Boltzmann equation in r2SCAN+rVV10 run on In5As3Se3 (space group Pmm2) finished: fraction of the phonon thermal conductivity carried by interband tunneling at 300 K (r2SCAN BTE) = 2.92 %, average frequency-normalised phonon linewidth at 300 K (Boltzmann transport, r2SCAN) = 1.40 %, average κL at 300 K (BTE, r2SCAN) = 3.16 W/(m·K), direction-averaged lattice thermal conductivity κL for 20 nm grains at 300 K from dispersion-corrected r2SCAN = 1.31 W/(m·K)
a fit to the RPA's screening (on r2SCAN's bands) run on alpha'-Sr2SiO4 finished: inverse screening length μ = 1.43 Å⁻¹
r2SCAN run on Sm5Zn (space group C2/m) finished: r2SCAN electron-phonon resistivity at 300 K in the lowest-resistivity direction, including any SOC correction = 108.69 μΩ cm
r2SCAN run on GaCo4Fe3 (space group P-4m2) finished: highest magnetic moment on any atom = 2.86 μ_B, net magnetization = 1.92 T, absolute value of the spin polarization at EF = 49 %, energy advantage of parallel spin alignment over the best alternative arrangement = 93 meV per magnetic atom
r2SCAN run on NbZr4N4 (space group I4/m) finished: calculated density = 7.29 g/cm^3, energy relative to competing phases = 56 meV per atom, crystal binding energy relative to isolated atoms = 7.05 eV per atom, electronic DOS g(EF) = 0.33 per eV per atom
r2SCAN run on Cu2GaBS4 (space group I-4) finished: net magnetic moment μ = 0.0 μB per atom
rev-vdW-DF2 run on SbSe2 (space group C2/m) finished: calculated band gap = 0.5 eV
Boltzmann equation in r2SCAN run on GaAlAsP (space group R3m) finished: fraction of the phonon thermal conductivity carried by interband tunneling at 300 K (r2SCAN BTE) = 0.00 %, lattice thermal conductivity anisotropy ratio κ_max/κ_min at 300 K (BTE, r2SCAN) = 1.14, κ_lat along the lowest-conductivity axis (T = 300 K, BTE, r²SCAN) = 45.46 W/(m·K), average frequency-normalised phonon linewidth at 300 K (Boltzmann transport, r2SCAN) = 0.50 %, average lattice thermal conductivity at 300 K (r2SCAN) = 49.7 W/(m·K)
r2SCAN+rVV10 run on YGa2S4 (space group R-3m) finished: incompressibility = 34 GPa
G0W0@r2SCAN run on TiRh2Ge (space group I4/mmm) finished: inelastic lifetime τ of 2 eV electrons in the G0W0 approximation = 4.6 fs, λ_IMFP of electrons at an energy of 2 eV (G0W0) = 1.5 nm, λ_IMFP of electrons at an energy of 5 eV (G0W0) = 1.1 nm, G0W0 hole lifetime at 2 eV = 12.1 fs, inelastic scattering length of holes at 2 eV in the G0W0 approximation = 3.9 nm
r2SCAN run on LiMnTiO4 (space group C2/c), (001) surface (remark: may be polar) finished: specific surface energy = 0.9 J m-2
r2SCAN, from the optical spectrum run on CaFeO3 (space group Pnma) finished: intraband plasma frequency = 3.48 eV
HSE06 run on ZnK2Si2O6 (space group C2221) finished: calculated band gap = 6.0 eV
r2SCAN run on BaGeTeO6 (space group P-6c2) finished: average volume per atom = 15 Å³/atom
r2SCAN run on Sn3Mg (space group Pm-3m) finished: net magnetic moment μ = 0.0 μB per atom
r2SCAN run on MoCsO2F3 (space group Imma), (101) face (remark: perhaps lowered by a distortion) finished: specific surface energy = 0.2 J m-2